PBEsol gives a neutral oxygen vacancy defect (next to 2 Ir and 1 Ru) in IrRuO4 (Cmmm) (-1.5% biaxial strain in the (100) plane ({110} in the parent tetragonal cell), 24-atom supercell, referenced to the pure elements) an E_f of 3.54 eV. PBEsol predicts that a neutral cobalt antisite on the aluminum site (14-fold site) in Al6NiCoRu4 (Cmmm) (36-atom cell, chemical potentials of the pure elements) has an E_f of 2.16 eV. PBE gives a neutral F vacancy (site 3 of 4) in LuSc2F9 (Cmmm) (24-atom cell, from the pure elements) (remark: doubtful: it includes the strain energy of another functional's geometry) an E_f of 6.36 eV. r2SCAN gives a neutral lithium interstitial defect in Sn2Si4C5Ge (Pm) (24-atom cell, chemical potentials of the pure elements) an E_f of -0.21 eV. MACE-MPA-0 (machine-learned potential) gives a neutral phosphorus vacancy defect (site 2 of 2) in Li8P2BrCl (P2/m) (24-atom cell, chemical potentials of the pure elements) an E_f of 3.13 eV. PBEsol predicts that a neutral Mo-on-W antisite in WMoN2 (P63/mmc) (32-atom cell, from the pure elements) has an E_f of -0.60 eV. PBEsol gives a neutral O interstitial in SnSi4 (Cm) (30-atom cell, Si-rich) (remark: doubtful: it includes the strain energy of another functional's geometry) an E_f of -3.02 eV. PBEsol predicts that a neutral chromium vacancy defect in CrTiC2 (R-3m) (28-atom cell, chemical potentials of the pure elements) has an E_f of 4.98 eV. PBE+D3(BJ) predicts that a neutral phosphorus vacancy defect (next to 3 Ga and 1 P) in AlGa2P3 (P-1) (24-atom cell, chemical potentials of the pure elements) (remark: doubtful: it includes the strain energy of another functional's geometry) has an E_f of 2.50 eV. LDA predicts that a neutral gallium vacancy defect (next to 4 P) in Ga2In3P3As2 (Imm2) (30-atom cell, chemical potentials of the pure elements) has an E_f of 4.19 eV. SevenNet-0 (machine-learned potential) predicts that a neutral Sr vacancy in β-SrSi2 (I41/amd) (30-atom cell, Sr-rich) has an E_f of 2.19 eV. PET-OMat-S+D3(BJ) (machine-learned potential) predicts that a neutral sulfur vacancy defect in ZrHfSSe3 (P3m1) ((0001) biaxial strain ε = +0.75%, 24-atom cell, relative to the pure elements) has an E_f of 3.90 eV. LDA gives a neutral N vacancy (site 1 of 4) in AlB3N4 (Pm) (32-atom cell, from the pure elements) (remark: doubtful: it includes the strain energy of another functional's geometry) an E_f of 7.07 eV. PBEsol gives a neutral oxygen vacancy defect in rutile-type iridium oxide (24-atom simulation cell, O-rich chemical potentials) an E_f of 3.60 eV. PET-OMat-S (machine-learned potential) predicts that a neutral Se vacancy in Cd2TeSe (P-4m2) (32-atom cell, from the pure elements) has an E_f of 2.54 eV. PBEsol gives a neutral carbon antisite on the silicon site (site 1 of 3) in SnSi3CGe3 (P3m1) (32-atom cell, chemical potentials of the pure elements) an E_f of 2.12 eV. PBEsol gives a neutral H interstitial in LiMgN (Pnma) (24-atom cell, from the pure elements) an E_f of 1.72 eV. SevenNet-l3i5+D3(BJ) (machine-learned potential) gives a neutral gallium vacancy defect in zinc-blende gallium phosphide (32-atom simulation cell, Ga-rich chemical potentials) an E_f of 3.01 eV. PBE predicts that a neutral gallium vacancy defect in AlGaO3 (R32) (40-atom cell, chemical potentials of the pure elements) has an E_f of 8.40 eV. r2SCAN+rVV10 predicts that a neutral oxygen vacancy defect in CdI2-type nickel dioxide (27-atom simulation cell, Ni-rich chemical potentials) has an E_f of 0.71 eV. PET-OMat-S (machine-learned potential) gives a neutral molybdenum vacancy defect (next to 3 P) in AlMo4CP2 (P-3m1) (32-atom cell, chemical potentials of the pure elements) an E_f of 1.51 eV. rVV10 gives a neutral tellurium vacancy defect (site 5 of 7) in Mo2W2SeTe7 (Pm) (24-atom cell, chemical potentials of the pure elements) an E_f of 2.53 eV. PBEsol predicts that a neutral Os vacancy in OsSe2 (Pa-3) (24-atom cell, Os-rich) has an E_f of 1.77 eV. PBE gives a neutral gallium antisite on the tellurium site in GaSrLi3Te4 (P-43m) (36-atom cell, chemical potentials of the pure elements) an E_f of 2.16 eV.